DFT results

At the revTPSS level, low cristobalite (silicon dioxide) shows an E − E(C2221) of -0.21 meV per atom.